DFT results

BaO$_{8}$Se$_{2}$Tl$_{2}$ in R$\bar{3}$m
functional: SevenNet-0 (machine-learned potential)
lowest Γ-point phonon frequency excluding acoustic modes (imaginary reported as negative): -40.24 cm-1

GaPdPt$_{2}$Sc$_{4}$ in R$\bar{3}$m, +0.75% strain applied along the [0001] axis
functional: GGA-PBEsol
volume: 17.6 Å3/atom

chalcopyrite CdSnAs2 in I-42d
functional: GGA-PBEsol
lattice constant a: 6.109 angstrom
c: 12.01 angstrom
mass per unit volume: 5.644 g/cm3
average distance from each atom to its closest neighbor: 2.628 angstrom
shortest Cd–neighbor distance in the first coordination shell: 2.636 angstrom
longest Cd–neighbour distance in the first coordination sphere: 2.636 angstrom
experiment: a = 6.094, c = 11.918 Å (chalcopyrite, x-ray diffraction), density = 5.71 g/cm³ (chalcopyrite, 298 K)

Ag$_{9}$Cu in C2/m
functional: PET-OMat-S (machine-learned potential)
lowest Γ-point phonon frequency excluding acoustic modes (imaginary reported as negative): 50.96 cm-1